N in place of one Pt atom 1.0 Å below the Si-terminated PtSi(011) surface, axes b < a < c, N relaxes off the site by r2SCAN+rVV10 on rescaled rev-vdW-DF2 geometries (remark: the same calculation in rev-vdW-DF2 missed its lab check on pure metals) → substitutional incorporation energy (N source: gaseous NH3 minus 3/2 H2, Pt sink: crystalline Pt) 2.25 eV, segregation energy relative to the equivalent site 4.0 Å below the surface (negative if this site is favored) 0.01 eV
Ti in place of one Ni atom 3.3 Å below the Ni/Si-terminated NiSi(010) surface, axes b < a < c by RPBE on rescaled rev-vdW-DF2 geometries (remark: the same calculation in rev-vdW-DF2 missed its lab check on pure metals) → Ti-on-Ni substitutional formation energy E_form with chemical potentials from the elemental solids (Ni ferromagnetic) 1.19 eV, segregation energy relative to the equivalent site 5.0 Å below the surface (negative if this site is favored) -0.12 eV
Al_Ti in TiSi(210) (Si/Ti-terminated, site depth 3.1 Å), axes b < c < a by RPBE on rescaled rev-vdW-DF2 geometries (remark: the same calculation in rev-vdW-DF2 missed its lab check on pure metals) → Al-for-Ti substitution energy vs. solid aluminum and titanium 2.44 eV, segregation energy relative to the equivalent site 5.1 Å below the surface (negative if this site is favored) -0.20 eV
boron substituted for one silicon atom 2.6 Å beneath the silicon-terminated (011) surface of RhSi with the MnP-type structure, axes b < a < c by r2SCAN+rVV10 on rescaled rev-vdW-DF2 geometries (remark: the same calculation in rev-vdW-DF2 missed its lab check on pure metals) → substitutional incorporation energy (B source: gaseous BH3 minus 3/2 H2, Si sink: crystalline Si) 0.88 eV, segregation energy relative to the equivalent site 4.2 Å below the surface (negative if this site is favored) -0.06 eV